Computed values

Crystal & System & Theory & Remark & Oxygen-17 quadrupolar coupling C_Q [MHz] & η (EFG) \\
\hline
reduced-density amorphous InGaZnO$_4$ (ρ = 5.24 g cm⁻³) & O atom (bonded to 1 Ga and 3 Zn at 1.82 to 2.09 Å), pristine structure from quench run 4 & r²SCAN & such values missed their lab check; a learned potential made the glass & -2.92 & 0.84 \\